Formula & Symmetry & System & Functional & Closest Cl-Si contact [Å] & Closest Cl-Rh contact [Å] & Distance from Cl to the nearest ideal Rh lattice site (vacant) [Å] \\
\hline
rhodium silicide RhSi & No. 62 & bound Cl–vacancy pair, with the vacancy on the Rh site,, Cl coordination: 4 Si + 1 Rh & DFT (r2SCAN) & 2.24 & 2.34 & 0.76 \\